Calculated properties

single Co adatom on Cu(100) with Mn in a quarter of its top layer
functional: transition-state theory on r2SCAN+rVV10 with PBEsol's prefactor
remark: not checked against measurements; the added element's arrangement is assumed; the prefactor is assumed, and may be tenfold off
rate per path of exchange with a surface atom (25 °C): 0.00010 s⁻¹
rate per path of exchange with a surface atom (100 °C): 0.23 s⁻¹
rate per path of exchange with a surface atom (250 °C): 1500 s⁻¹
rate per path of exchange with a surface atom (400 °C): 190000 s⁻¹